{"formula": "bare (001)-oriented monoclinic HfO2 surface", "case": "ordered monolayer of the phosphonic acid C12H11O3P (R-PO(OH)2 → RPO3H* + H*, R = biphenyl-4-yl, H* on a surface anion)", "xc": "optB88-vdW on rev-vdW-DF2 geometries", "remark": "not checked against measurements; a small difference, which magnifies errors; at one density or more, includes a rearrangement of the surface; at one density or more, protons moved, so the layer isn't quite the equation's product", "differential reaction energy per molecule from 2.53 to 3.79 molecules/nm² (negative = favorable) [eV]": -4.1}
{"formula": "W (110), bare", "case": "reaction Mo(NtBu)2(NMe2)2 → Mo(NtBu)2(NMe2)* + NMe2* (Mo(NtBu)2(NMe2)2 = bis(tert-butylimido)bis(dimethylamido)molybdenum) at a full inhibitor layer of pyridine (bound by pyridine → C5H4N* + ½ H2; 4.7 per nm²), less one molecule per cell,, supercell area of 1.48 nm²", "xc": "r²SCAN+rVV10", "remark": "not checked against measurements", "reaction energy to the adsorbed products, relative to the separated reactants [eV]": 0.60}